At the HSE06 hybrid DFT level, the complex formed by O-site S and Hf-site Ca in monoclinic HfO2 (lowest-energy structure taken separately for each charge) (remark: not checked against measurements) shows a change in formation energy at a hydrostatic volume change of -1.5% (charge -2, Fermi level at the valence band top) of 228 meV, a change in formation energy at a hydrostatic volume change of +1.5% (charge -2, Fermi level at the valence band top) of -218 meV, a change in formation energy at -2% biaxial strain in the (001) plane (charge -2, Fermi level at the valence band top) of 1080 meV, a change in formation energy at +2% biaxial strain in the (001) plane (charge -2, Fermi level at the valence band top) of -926 meV, a change in formation energy at -1% strain under uniaxial stress along [100] (charge -2, Fermi level at the valence band top) of 122 meV and a change in formation energy at +1% strain under uniaxial stress along [100] (charge -2, Fermi level at the valence band top) of -133 meV.
At the r2SCAN+rVV10 level, the band of the antisymmetric Hf-Cl stretch of Cl bonded to Hf (mixed with the skeletal bend at Si bonded to four O; 2 modes per cell) at the reacting site after the step Si-O-H* + HfCl4 → Si-O-HfCl3* + HCl (earlier: SiCl4 binds at O-H and loses Cl as HCl, then H2O replaces the grafted group's Cl with OH, releasing HCl (three times)) on alpha-cristobalite SiO2 (101) surface carrying 4.9 × 10¹⁴ single silanols/cm² (1.6 nm² surface cell) (remark: such values missed their lab check in r2SCAN+rVV10; the product may have lower forms; less sure, as it couples to atoms that were held) shows a harmonic wavenumber (intensity-weighted mean) of 341 cm-1 and a harmonic wavenumber with D in place of H of 325 cm-1.